rocksalt ThS was studied in DFT (r2SCAN), where its a-axis lattice constant equals 5.724 Å, its ρ_calc equals 9.353 g/cm^3 and its avg. NN distance rNN equals 2.862 Å. Experiment gives it a = 5.685 Å (NaCl type, 298 K) and a density of 9.56 g/cm³ (NaCl type, X-ray density, X-ray diffraction).
STe₂ in Fmm2, No. 42 was studied in PBEsol+D3(BJ) (remark: doubtful), where its N(E) within ~0.4 eV of EF equals 0.367 states/eV per atom.